compound	space group	system	functional	remark	result
MoScB2	Amm2	-	PBEsol	without LO-TO splitting	highest phonon wavenumber at q = 0 (without LO–TO splitting) 745 cm^-1
SnAuYCa (110) surface	F-43m	slab thickness = 12.9 Å	r2SCAN+SOC	-	work function Φ 3.43 eV
Co3RuNb2 (10-10) surface	P63/mmc	slab thickness = 12.4 Å	r²SCAN	-	N(E) within ~0.2 eV of E_F 1.054 states/eV per atom; spin polarization near the Fermi level -15.98 %; maximum site-projected spin moment 1.802 Bohr magnetons
Cu2AuTi	Fm-3m	-	r²SCAN	doubtful: the cell and its end members may not have kept one structure	mixing enthalpy with respect to P4/mmm AuCu and P4/mmm TiCu -150.8 meV per atom
CdVI4	-	neutral antisite vanadium on the I sublattice (next to 1 Cd and 2 V) in a sheet, simulation box of 36 atoms	WC	doubtful	electron affinity (EA) 3.98 eV
IrFeLaSi2	I-4m2	-	PBEsol	-	N(E) within ~0.4 eV of E_F 0.577 states/eV per atom
In2PAs	Cc	neutral P vacancy (VP) (site 2 of 2), simulation box of 32 atoms	r²SCAN	doubtful	theoretical largest eigenvalue gap in the neighborhood of the Fermi level 0.450 eV
Mg5CdS6	C2/m	(010) surface, 11.1 Å film	HSE12	-	electron affinity (EA) 2.98 eV
CrSrF5	C2/c	-	SCAN+rVV10	-	maximum site-projected spin moment 2.819 Bohr magnetons
Ga3Zn7	P-1	neutral antisite Ga on the Zn sublattice (GaZn) (site 3 of 4), simulation box of 30 atoms	r²SCAN	-	average nearest-neighbor outward relaxation at the defect site 0.057 angstrom; greatest distance moved by any host atom 0.167 angstrom
Nb6CP2	C2/m	(110) surface, 6.3 Å film	PBEsol	-	work function Φ 3.72 eV
CaSiN2	Pna21	substitutional C impurity at the N site (CN) (site 1 of 2), 1/16 substitution	HSE06	doubtful: it includes the strain energy of another functional's geometry	substitution energy 4.12 eV
Ir6FeMo	P4/mmm	neutral Fe vacancy (VFe), pure-element reservoirs, 32-atom supercell	r²SCAN	not the ground state	formation enthalpy 2.24 eV
Al2InP2Sb (100) surface	Imm2	slab thickness = 12.3 Å	LDA	-	VBM depth below vacuum 5.12 eV
Ta2Se3 (010) surface	P21/m	slab thickness = 10.1 Å	HSE06	doubtful: it includes the strain energy of another functional's geometry	surface energy per unit area 0.66 J/m²
Sb3Se4	R-3m	-	MS0	doubtful: it includes the strain energy of another functional's geometry	enthalpy of formation -0.12 eV atom⁻¹